compound  space group  functional  remark  total magnetic moment per atom [μB/atom]
monoclinic Hg2InGa2AlS8  C2, No. 5  HSE06+D3  -  0.00
Sr3GeO  Pnma  r²SCAN  -  0.00
triclinic CuSb6O8(SO4)2  P-1, No. 2  r²SCAN+U+rVV10  the magnetic order is undecided  0.04
tetragonal ZrTa2Tl  P4/nmm, No. 129  r²SCAN  -  0.00